Computed values

crystal; space group; method; result
Ga8FeSc2; P4/mmm; r2SCAN; "ħω_p 3.53 eV; r.m.s. Fermi speed 4.97 ×10⁵ m/s; λ × ρ0 21.5 ×10⁻¹⁶ Ω m²; lowest free-carrier plasma energy 3.50 eV; maximum Drude plasma frequency 3.57 eV; ρλ product along the best axis 20.9 ×10⁻¹⁶ Ω m²"
Au(SeH)Se; C2/m; r2SCAN+rVV10; density of states at the Fermi level 0.043 per eV per atom
Mn2Ti3Sb(PO4)6; R3; r2SCAN+U; net magnetization 0.03 μB per atom
Fe2Sc2CP2; C2/m; r2SCAN; "Sc 3d orbital occupancy per atom 2.0; occupied Sc 3d band centre relative to EF -2.92 eV; Fe 3d orbital occupancy per atom 7.0; occupied Fe 3d band centre relative to EF -2.72 eV; C 2p orbital occupancy per atom 3.3; occupied C 2p band centre relative to EF -4.45 eV"